Task: estimate the TM result for the RuIr3(111) surface [No. 221] (d_slab = 4.4 Å) (remark: doubtful).
Answer: density of states within about 0.2 eV of the Fermi level 1.635 states/eV per atom

Q: What does SOGGA give for the (110) surface of Fe4Pt3Ni [P4/mmm] (3.8 Å film)?
A: The density of states within about 0.2 eV of the Fermi level is 1.025 states/eV per atom, the spin polarisation near the Fermi level is -56.83 % and the largest spin moment on one atom is 3.058 μB.